First-principles data

vdW-DF-cx gives Al1 In1 N2 (I4̄2d, tetragonal) (uniaxial strain ε = -0.5% along [001]) an energy relative to the unstrained cell of 0.108 meV/atom and a uniaxial stress, positive in tension of -0.540 GPa.
PET-OMat-S (machine-learned potential) predicts that germanium-III (under +3.38% shear between [110] and [001]) has an energy relative to the unstrained cell of 3.138 meV/atom and a shear stress of 1.386 GPa.